Simulation summary

Q: What does r2SCAN+rVV10 give for AlMeCl2 adsorbed on fluorinated monoclinic HfO2(-111), with 18.3 F per nm² (coverage 0.76 per nm², intact) (remark: the surface is metastable, as it has a lower form; a bond of the surface opens)?
A: The deformation energy of the surface is 1.67 eV, the deformation energy of the adsorbate is 0.78 eV, the interaction energy of the deformed adsorbate and surface is -3.98 eV and the nonlocal dispersion term of the adsorption energy is -0.29 eV.

Task: estimate the r2SCAN+rVV10 result for hexafluoroacetylacetone (enol) adsorbed on Si(100)-(2×1), with one H on each dimer atom (coverage 0.85 per nm², intact) (remark: at best metastable, as a reacted form is lower in r2SCAN+rVV10).
Answer: deformation energy of the surface 0.00 eV, deformation energy of the adsorbate 0.01 eV, interaction energy of the deformed adsorbate and surface -0.38 eV and nonlocal dispersion term of the adsorption energy -0.31 eV

Q: What does r2SCAN+rVV10 give for SF6 adsorbed on hydroxylated α-Al2O3(0001), with 15.3 bridging OH per nm² (coverage 0.73 per nm², intact)?
A: The deformation energy of the surface is 0.00 eV, the deformation energy of the adsorbate is 0.00 eV, the interaction energy of the deformed adsorbate and surface is -0.27 eV and the nonlocal dispersion term of the adsorption energy is -0.20 eV.

Q: What does r2SCAN+rVV10 give for EtOH adsorbed on α-cristobalite SiO2(101) with 2.4 OSiMe3 and 2.4 OH per nm² (coverage 0.61 per nm², intact) (remark: one of several forms of this termination)?
A: The deformation energy of the surface is 0.14 eV, the deformation energy of the adsorbate is 0.02 eV, the interaction energy of the deformed adsorbate and surface is -0.97 eV and the nonlocal dispersion term of the adsorption energy is -0.29 eV.